Simulation summary

scalar-relativistic LDA predicts that the Li–Cu pair (neutral atoms, isolated) (spin-polarized (unrestricted), lowest state found) (remark: unlike r2SCAN's) has a number of excess majority-spin electrons at a distance of 0.25 Å of 0.00, a number of excess majority-spin electrons at a distance of 0.3 Å of 0.00, a number of excess majority-spin electrons at a distance of 0.35 Å of 0.00, a number of excess majority-spin electrons at a distance of 0.4 Å of 0.00, a number of excess majority-spin electrons at a distance of 0.45 Å of 0.00 and a number of excess majority-spin electrons at a distance of 0.5 Å of 0.00.

scalar-relativistic CCSD(T) gives an isolated pair of neutral Ni and Ba atoms (lowest electronic state found, spin-unrestricted) (remark: unlike r2SCAN's) a number of excess majority-spin electrons at a distance of 0.6 Å of 2.